DFT results

crystal; space group; functional; formation energy [eV per atom]
V6IrSn; Pm-3; r2SCAN meta-GGA; -0.29
Zr4InN4; I4/mmm, tetragonal; r2SCAN meta-GGA; -1.57
Bi2Ba2O7; Imma, orthorhombic; r2SCAN+rVV10; -1.90
IrPt3Cu8Te7I8; Cm, monoclinic; r2SCAN meta-GGA; -0.22